Calculated properties

According to GGA-PBEsol, WO3 (P4/nmm) (ε = +3% along [110], all other strain components zero) has an average nearest-neighbor distance of 1.853 Å, a minimum first-shell coordination distance d_min of W of 1.779 Å and a distance from W to its farthest first-shell neighbor of 2.134 Å.
At the TPSS level, Ta3SbO10 (P4mm) shows a calculated electronic band gap of 1.60 eV.
According to GGA-PBEsol, MoSi2-type AlAu2 has a min. optical phonon freq. at Γ (imag. as negative) of 91.55 1/cm.
According to PET-OMat-S (machine-learned potential), ordered Ga0.2Al0.8P (R3m) (biaxial ε∥ = +3%, (0001) plane) has a strain energy per atom of 20.32 meV per atom and an average in-plane stress (tensile positive) of 4.974 GPa.